First-principles data

Sc3NiAl3Ge2 (P-62m)
functional: r²SCAN
crystal density: 4.60 g/cm³
ΔE vs. competing phases: -37 meV per atom
cohesive energy of the solid: 4.71 eV/atom
DOS at the Fermi level: 0.44 per eV per atom